- O vacancy near the interface of HfO2/SiO2 on Si(001) (model 2), 1.6 Å into amorphous SiO₂ from interface 3 (second SiO₂/HfO₂ interface), site bonded to 1 Hf and 2 Si: HISS (remark: one site in one model; one charge is only metastable; the same calculation in HSE06 missed its lab check) transition level above valence band of Si (+1/0) -1.58 eV
- interstitial O atom near the interface of a SiO₂ layer on Si(111), 0.6 Å from interface 1 into the Si, q = 0: bonded to 2 Si, q = -2: bonded to 2 Si: HSE06 (remark: one site in one model; one charge is only metastable; its rebonding leaves an atom further out short of a bond; its depth differs with its charge; this method missed its lab check) transition level above valence band of Si (-1/-2) 1.24 eV, transition level below conduction band of Si (-1/-2) -0.12 eV, transition level above valence band of amorphous SiO2 (-1/-2) 4.74 eV, transition level below conduction band of amorphous SiO2 (-1/-2) 2.73 eV
- a Si vacancy near the interface of Si4O5N2 on Si(001), 3.4 Å into the Si from interface 1, at a site bonded to 4 Si: HSE06 (remark: one site in one model; a nearby site is lower; a lower state of another sort isn't counted; not converged with the cell's size; this method missed its lab check) transition level above valence band of Si (-1/-2) 1.13 eV, transition level below conduction band of Si (-1/-2) 0.00 eV, transition level above valence band of amorphous Si4O5N2 (-1/-2) 3.63 eV, transition level below conduction band of amorphous Si4O5N2 (-1/-2) 2.37 eV
- interstitial O atom near the interface of a HfO₂ layer on Si(001), 0.6 Å into the Si from interface 1, the upper (001) face of Si against HfO2, bonded to 2 Si at charge 0, bonded to 1 Hf + 1 Si at charge -2: r²SCAN (remark: one site in one model; one charge is only metastable; not converged with the cell's size; its depth differs with its charge; the same calculation in HSE06 missed its lab check) transition level above valence band of Si (0/-2) 1.88 eV